## hexagonal CaRh2Si (No. 194)
r2SCAN results
average volume per atom: 16.7 Å³ per atom